We ran PET-OMat-S (machine-learned potential) on the (11-20) surface of GaAlNP (P3m1) (7.0 Å film) and found that its γ_surf is 0.39 J m⁻². When a (001) slab of maslovite (BiPtTe) (10.1 Å thick layer) is calculated with DFT (PBE), the γ_surf is 0.38 J m⁻². When the (010) surface of In3P2As (Imm2) (18.9 Å film) is calculated with DFT (r2SCAN), the γ_surf is 0.72 J m⁻². When the (100) surface of MnGaGe (P4/nmm) (5.9 Å film) is calculated with DFT (PBE), the γ_surf is 1.14 J m⁻². When the (010) surface of InSb (Pmmn) (15.0 Å film) is calculated with DFT (PBE), the γ_surf is 0.29 J m⁻². When the Heusler Co2MnSi (110) surface (No. 225) (5.9 Å thick layer) is calculated with PET-OMat-S (machine-learned potential), the γ_surf is 2.16 J m⁻². When the (110) surface of ZrTiSi4 (C2/m) (3.5 Å film) is calculated with DFT (PBE) (remark: doubtful: it includes the strain energy of another functional's geometry), the γ_surf is 1.93 J m⁻². When the orthorhombic PtHfGe2 (100) surface (No. 31) (5.7 Å thick layer) is calculated with PET-MAD-S 1.6 (machine-learned potential), the γ_surf is 1.45 J m⁻². We ran DFT (PBEsol) on the (11-20) surface of NbGeCSi (P3m1) (7.3 Å film) and found that its γ_surf is 1.08 J m⁻². When the (100) surface of Sr2HfRuO6 (I4/m) (8.4 Å film) is calculated with MACE-MPA-0 (machine-learned potential), the γ_surf is 1.18 J m⁻². We ran DFT (r2SCAN) on the alpha-Zr (11-20) surface (No. 194) (6.4 Å thick layer) (remark: doubtful: the cell's symmetry or starting geometry may have kept it from a lower structure) and found that its γ_surf is 1.79 J m⁻². Experiment gives Zr (α (hcp), P63/mmc) a mean surface energy of 1.9 J/m². We ran MACE-MPA-0 (machine-learned potential) on the monoclinic Ni3Fe2 (100) surface (No. 12) (3.6 Å thick layer) and found that its γ_surf is 2.06 J m⁻². We ran DFT-LDA on the orthorhombic AgCa2Si (010) surface (No. 38) (5.9 Å thick layer) (remark: doubtful: it includes the strain energy of another functional's geometry) and found that its γ_surf is 0.83 J m⁻². We ran DFT (PBE) on the B4 MgO (10-10) surface (14.3 Å thick layer) (remark: doubtful: it includes the strain energy of another functional's geometry) and found that its γ_surf is 1.43 J m⁻². When MgO (Fm-3m) is measured, the mean surface energy is 1.2 J/m² (298 K). When the orthorhombic PtCoSi2 (010) surface (No. 26) (11.8 Å thick layer) is calculated with DFT (PBE) (remark: doubtful: it includes the strain energy of another functional's geometry), the γ_surf is 2.13 J m⁻². We ran MACE-MPA-0 (machine-learned potential) on the trigonal AlIn2NP2 (11-20) surface (No. 156) (3.8 Å thick layer) and found that its γ_surf is 0.54 J m⁻².